Calculated properties

1. wurtzite ZnO with Y on 4.17% of the cation sites and compensating vacancies on 2.08% of the cation sites, stress-free, one quasi-random Zn45Y2O48 cell, single domain: r2SCAN+rVV10 clamped-ion term e33^(0) -0.64 C/m², relaxed-ion minus clamped-ion piezoelectric constant e33 2.05 C/m², clamped-ion elastic modulus C33 307 GPa